{"formula": "HgK2Br2Cl2", "sg": "C2/m", "xc": "HSE", "remark": "doubtful: it includes the strain energy of another functional's geometry", "energy relative to the composition-weighted average of K2HgCl4 and K2HgBr4 in their C2/m forms [meV per atom]": 2.823}